First-principles data

r2SCAN meta-GGA predicts that Ca2Co2AlC [No. 71] has a formation enthalpy of -0.14 eV atom⁻¹.